DFT-r2SCAN gives Ti2MoIr in Fm-3m a shear modulus of 91 GPa and an E-modulus of 240 GPa.

DFT-r2SCAN predicts that ZrTiC in Pmmn has a shear modulus of 45 GPa and an E-modulus of 121 GPa.

r²SCAN+rVV10 gives tantalum tetratelluride in P4/mcc a shear modulus of 24.5 GPa and an E-modulus of 61.7 GPa.

DFT-r2SCAN predicts that FeAl<sub>2</sub>Si<sub>2</sub> in C2/m has a shear modulus of 63 GPa.

r²SCAN+rVV10 gives Al<sub>2</sub>CS in R-3m a shear modulus of 36 GPa and an E-modulus of 91 GPa.

r²SCAN+rVV10 gives Ba<sub>2</sub>Se<sub>3</sub> in C2/m a shear modulus of 10 GPa and an E-modulus of 27 GPa.

DFT-r2SCAN predicts that CaIn2SnN4 in I-42m has a shear modulus of 43 GPa and an E-modulus of 115 GPa.

r²SCAN+U predicts that SrV<sub>4</sub>O<sub>8</sub> in C2/m has a shear modulus of 40 GPa and an E-modulus of 104 GPa.

DFT-r2SCAN gives TlNbSe<sub>2</sub> in P-6m2 a shear modulus of 32 GPa and an E-modulus of 82 GPa.

DFT-r2SCAN predicts that CuVO<sub>3</sub> in Im-3 has a shear modulus of 111 GPa and an E-modulus of 288 GPa.

DFT-r2SCAN predicts that CuAl<sub>3</sub>As<sub>2</sub>Se<sub>2</sub> in P-4m2 has a shear modulus of 37 GPa and an E-modulus of 95 GPa.

DFT-r2SCAN gives Ba<sub>5</sub>Y<sub>3</sub>Se<sub>8</sub> in R-3m a shear modulus of 30 GPa and an E-modulus of 77 GPa.

DFT-r2SCAN gives Mn<sub>24</sub>Fe<sub>5</sub> in Fmm2 a shear modulus of 45 GPa and an E-modulus of 111 GPa.

DFT-r2SCAN predicts that ScTi<sub>2</sub>N<sub>3</sub> in Immm has a shear modulus of 190.2 GPa and an E-modulus of 461 GPa.

r²SCAN+rVV10 gives Sb<sub>2</sub>TeBr in R-3m a shear modulus of 13 GPa and an E-modulus of 33 GPa.

r²SCAN+U predicts that CuTaO<sub>3</sub> in C2/m has a shear modulus of 31 GPa and an E-modulus of 80 GPa.

DFT-r2SCAN predicts that FeIr<sub>3</sub> in P-6m2 has a shear modulus of 137 GPa and an E-modulus of 357 GPa.

DFT-r2SCAN gives CaF2 in Fm-3m a shear modulus of 44 GPa and an E-modulus of 114 GPa. Experiment gives CaF2 (Fm-3m) a shear modulus of 42.4 GPa (fluorite, 298 K, Voigt-Reuss-Hill average) and a Young's modulus of 103 GPa.

DFT-r2SCAN predicts that CuGaSnS4 in I-4 has a shear modulus of 26 GPa and an E-modulus of 65 GPa.

DFT-r2SCAN predicts that Sc<sub>2</sub>Mn<sub>3</sub>Al in C2 has a shear modulus of 59 GPa and an E-modulus of 138 GPa.

DFT-r2SCAN predicts that TaRu<sub>5</sub>Si<sub>4</sub> in P4/mmm has a shear modulus of 99 GPa and an E-modulus of 266 GPa.

DFT-r2SCAN predicts that Cr2GaC in P63/mmc has a shear modulus of 95 GPa and an E-modulus of 234 GPa.

DFT-r2SCAN predicts that Mg<sub>2</sub>Si<sub>2</sub>As<sub>3</sub>P in C2 has a shear modulus of 34 GPa and an E-modulus of 87 GPa.

DFT-r2SCAN gives Sc<sub>2</sub>GaAs in Cmcm a shear modulus of 52.9 GPa and an E-modulus of 131 GPa.

DFT-r2SCAN predicts that Sr<sub>2</sub>SiO<sub>3</sub>Cl<sub>2</sub> in I4/m has a shear modulus of 26 GPa and an E-modulus of 68 GPa.

DFT-r2SCAN predicts that MnCoAs in Pnma has a shear modulus of 66 GPa and an E-modulus of 160 GPa.

DFT-r2SCAN gives AgAsO<sub>3</sub> in R-3 a shear modulus of 32 GPa and an E-modulus of 88 GPa.

DFT-r2SCAN gives Rb<sub>2</sub>NaInF<sub>6</sub> in Fm-3m a shear modulus of 25 GPa and an E-modulus of 64 GPa.

DFT-r2SCAN predicts that BaSO4 in Pnma has a shear modulus of 20 GPa and an E-modulus of 54 GPa. As measured, it has a shear modulus of 23.2 GPa (barite, single crystal, 298 K, isotropic aggregate value) and a Young's modulus of 57.8 GPa (barite, polycrystal, natural massive barite).

DFT-r2SCAN gives Fe<sub>5</sub>Ni<sub>7</sub> in P4/mmm a shear modulus of 95 GPa and an E-modulus of 245 GPa.

DFT-r2SCAN gives Na5GaF8 in Cmmm a shear modulus of 22 GPa and an E-modulus of 56 GPa.

r²SCAN+U predicts that MgTi<sub>2</sub>O<sub>4</sub> in I4<sub>1</sub>/a has a shear modulus of 66 GPa and an E-modulus of 174 GPa.